Simulation summary

Calculations on titanium aluminum silicide (TiAl<sub>2</sub>Si<sub>2</sub>) (space group P-3m1) with r2SCAN yield a ρ<sub>calc</sub> of 3.109 g/cm^3, an average nearest-neighbor distance ⟨d<sub>NN</sub>⟩ of 2.491 Å, an a-axis lattice constant of 4.077 Å, a unit-cell parameter c of 5.862 Å and a mean distance between the titanium site and the 6 closest atoms of 2.716 Å.

In experiments on NiSi (Pnma), the density is 5.99 g/cm³. With r2SCAN, we obtain for nickel silicide (NiSi) (space group Fm-3m) a ρ<sub>calc</sub> of 5.533 g/cm^3, an average nearest-neighbor distance ⟨d<sub>NN</sub>⟩ of 2.353 Å, an a-axis lattice constant of 4.705 Å and a shortest Ni nearest-neighbor distance of 2.353 Å.

In experiments on unstrained ZnO2 (Pa-3), the density is 5.5 g/cm³. Calculations on ZnO2 (space group Pa-3) (-1.5% biaxial strain in the (001) plane) with r2SCAN yield a ρ<sub>calc</sub> of 5.681 g/cm^3, an average nearest-neighbor distance ⟨d<sub>NN</sub>⟩ of 1.674 Å, a shortest center-to-vertex distance in the Zn coordination polyhedron of 2.067 Å, a first-shell Zn bond distance (max.) of 2.122 Å and a (001) out-of-plane strain of 1.433 %.

With r2SCAN, we obtain for Li2LaBiSe3S (space group Pm) a ρ<sub>calc</sub> of 5.304 g/cm^3, an average nearest-neighbor distance ⟨d<sub>NN</sub>⟩ of 2.757 Å, an a-axis lattice constant of 6.986 Å, a lattice parameter b of 4.163 Å, a unit-cell parameter c of 7.291 Å and a β angle of the conventional unit cell of 111.4 °.

Calculations on the Au-Ni compound AuNi<sub>7</sub> (space group Fm-3m) with r2SCAN yield a ρ<sub>calc</sub> of 10.94 g/cm^3, an average nearest-neighbor distance ⟨d<sub>NN</sub>⟩ of 2.536 Å, an a-axis lattice constant of 7.173 Å and a mean distance between the gold site and the 12 closest atoms of 2.536 Å.

As measured, HgO (Pnma) has a density of 11.14 g/cm³ (293 K, red form). With r2SCAN, we obtain for mercury oxide (HgO) (space group R3m) a ρ<sub>calc</sub> of 10.39 g/cm^3, an average nearest-neighbor distance ⟨d<sub>NN</sub>⟩ of 2.222 Å, an a-axis lattice constant of 3.801 Å, a unit-cell parameter c of 41.50 Å and a mean distance between the mercury site and the 4 closest atoms of 2.272 Å.

With PBEsol, we obtain for the Y-Os-Zn compound Y<sub>3</sub>OsZn<sub>2</sub> (space group P4/mmm) a ρ<sub>calc</sub> of 7.769 g/cm^3, an average nearest-neighbor distance ⟨d<sub>NN</sub>⟩ of 2.974 Å, an a-axis lattice constant of 3.449 Å, a unit-cell parameter c of 10.56 Å and a mean distance between the osmium site and the 8 closest atoms of 2.928 Å.

Calculations on indium tin antimonide (In<sub>2</sub>SnSb) (space group R3m) with r2SCAN yield a ρ<sub>calc</sub> of 6.670 g/cm^3, an average nearest-neighbor distance ⟨d<sub>NN</sub>⟩ of 3.071 Å, an a-axis lattice constant of 4.420 Å, a unit-cell parameter c of 20.75 Å and a mean distance between the indium site and the 7 closest atoms of 3.146 Å.

Calculations on BiIn<sub>4</sub>Sb<sub>3</sub>S<sub>12</sub> (space group Pm) with r2SCAN yield a ρ<sub>calc</sub> of 4.797 g/cm^3, an average nearest-neighbor distance ⟨d<sub>NN</sub>⟩ of 2.557 Å, an a-axis lattice constant of 9.403 Å, a lattice parameter b of 3.867 Å, a unit-cell parameter c of 13.51 Å and a β angle of the conventional unit cell of 90.36 °.

Calculations on GaB<sub>2</sub>As<sub>3</sub> (space group I-4m2) with r2SCAN yield a ρ<sub>calc</sub> of 5.324 g/cm^3, an average nearest-neighbor distance ⟨d<sub>NN</sub>⟩ of 2.165 Å, an a-axis lattice constant of 3.560 Å, a unit-cell parameter c of 15.56 Å and a mean distance between the gallium site and the 4 closest atoms of 2.370 Å.

Calculations on In<sub>2</sub>Al<sub>5</sub>P<sub>3</sub>Bi<sub>4</sub> (space group R3m) with r2SCAN yield a ρ<sub>calc</sub> of 5.403 g/cm^3, an average nearest-neighbor distance ⟨d<sub>NN</sub>⟩ of 2.571 Å, an a-axis lattice constant of 4.302 Å, a unit-cell parameter c of 74.42 Å and a mean distance between the bismuth site and the 4 closest atoms of 2.733 Å.

Calculations on Ca<sub>2</sub>Ba<sub>2</sub>SbTe<sub>2</sub>Cl (space group I4/mmm) with HSE06 yield a ρ<sub>calc</sub> of 4.203 g/cm^3, an average nearest-neighbor distance ⟨d<sub>NN</sub>⟩ of 3.230 Å, an a-axis lattice constant of 6.592 Å, a unit-cell parameter c of 13.95 Å, a mean Ba–neighbor distance (6 nearest neighbors) of 3.360 Å and a mean Ca–neighbor distance (6 nearest neighbors) of 3.375 Å.

Calculations on the Fr-Rb-Ag-Bi compound FrRb<sub>2</sub>Ag<sub>3</sub>Bi<sub>2</sub> (space group R-3m) with r2SCAN yield a ρ<sub>calc</sub> of 6.447 g/cm^3, an average nearest-neighbor distance ⟨d<sub>NN</sub>⟩ of 3.219 Å, an a-axis lattice constant of 6.553 Å, a unit-cell parameter c of 23.59 Å and a mean distance between the bismuth site and the 3 closest atoms of 2.793 Å.

Calculations on Ca2NiPdIn4 (space group Amm2) with r2SCAN yield a ρ<sub>calc</sub> of 6.636 g/cm^3, an average nearest-neighbor distance ⟨d<sub>NN</sub>⟩ of 2.757 Å, an a-axis lattice constant of 7.706 Å, a lattice parameter b of 4.382 Å, a unit-cell parameter c of 10.44 Å and a mean distance between the palladium site and the 9 closest atoms of 2.888 Å.

With r2SCAN, we obtain for cadmium titanium nitride (CdTiN<sub>2</sub>) (space group R-3m) a ρ<sub>calc</sub> of 6.899 g/cm^3, an average nearest-neighbor distance ⟨d<sub>NN</sub>⟩ of 2.178 Å, an a-axis lattice constant of 3.114 Å, a unit-cell parameter c of 16.19 Å and a mean distance between the titanium site and the 6 closest atoms of 2.099 Å.

With r2SCAN, we obtain for TaSi<sub>3</sub>CGe<sub>3</sub> (space group Pmm2) a ρ<sub>calc</sub> of 5.430 g/cm^3, an average nearest-neighbor distance ⟨d<sub>NN</sub>⟩ of 2.176 Å, an a-axis lattice constant of 3.810 Å, a lattice parameter b of 7.420 Å, a unit-cell parameter c of 5.355 Å and a mean distance between the tantalum site and the 2 closest atoms of 2.109 Å.

Calculations on Pb2GeSi7 (space group Imm2) with r2SCAN yield a ρ<sub>calc</sub> of 4.792 g/cm^3, an average nearest-neighbor distance ⟨d<sub>NN</sub>⟩ of 2.441 Å, an a-axis lattice constant of 4.031 Å, a lattice parameter b of 4.046 Å, a unit-cell parameter c of 29.05 Å and a mean distance between the lead site and the 4 closest atoms of 2.625 Å.

With r2SCAN, we obtain for CoPt3Si8 (space group Cmmm) a ρ<sub>calc</sub> of 8.000 g/cm^3, an average nearest-neighbor distance ⟨d<sub>NN</sub>⟩ of 2.377 Å, an a-axis lattice constant of 7.991 Å, a lattice parameter b of 11.39 Å, a unit-cell parameter c of 3.963 Å and a mean distance between the platinum site and the 8 closest atoms of 2.484 Å.

With r2SCAN, we obtain for hafnium tungsten titanium silicide (HfWTi<sub>2</sub>Si<sub>4</sub>) (space group Pm) a ρ<sub>calc</sub> of 7.900 g/cm^3, an average nearest-neighbor distance ⟨d<sub>NN</sub>⟩ of 2.485 Å, an a-axis lattice constant of 5.002 Å, a lattice parameter b of 3.696 Å, a unit-cell parameter c of 6.486 Å and a β angle of the conventional unit cell of 91.17 °.

Calculations on the Al-Zn compound AlZn (space group Cm) with r2SCAN yield a ρ<sub>calc</sub> of 5.009 g/cm^3, an average nearest-neighbor distance ⟨d<sub>NN</sub>⟩ of 2.753 Å, an a-axis lattice constant of 9.189 Å, a lattice parameter b of 2.783 Å, a unit-cell parameter c of 7.876 Å and a β angle of the conventional unit cell of 114.2 °.

Calculations on GaYO<sub>2</sub>S (space group P4mm) with r2SCAN yield a ρ<sub>calc</sub> of 4.783 g/cm^3, an average nearest-neighbor distance ⟨d<sub>NN</sub>⟩ of 2.093 Å, an a-axis lattice constant of 3.729 Å, a unit-cell parameter c of 5.560 Å and a mean distance between the gallium site and the 4 closest atoms of 1.985 Å.

Calculations on the Zr-Ga-Bi compound Zr<sub>2</sub>GaBi<sub>3</sub> (space group P-4m2) with r2SCAN yield a ρ<sub>calc</sub> of 9.932 g/cm^3, an average nearest-neighbor distance ⟨d<sub>NN</sub>⟩ of 3.000 Å, an a-axis lattice constant of 4.059 Å, a unit-cell parameter c of 8.922 Å and a mean distance between the zirconium site and the 9 closest atoms of 3.087 Å.

With PBEsol, we obtain for Mg6S2Te3Se (space group Cm) a ρ<sub>calc</sub> of 3.292 g/cm^3, an average nearest-neighbor distance ⟨d<sub>NN</sub>⟩ of 2.575 Å, an a-axis lattice constant of 22.44 Å, a lattice parameter b of 4.302 Å, a unit-cell parameter c of 7.433 Å and a β angle of the conventional unit cell of 109.2 °.

Calculations on the Rh-Ag-Ga compound RhAg<sub>2</sub>Ga (space group P4/mmm) with r2SCAN yield a ρ<sub>calc</sub> of 10.38 g/cm^3, an average nearest-neighbor distance ⟨d<sub>NN</sub>⟩ of 2.687 Å, an a-axis lattice constant of 3.800 Å, a unit-cell parameter c of 4.303 Å and a mean distance between the silver site and the 12 closest atoms of 2.809 Å.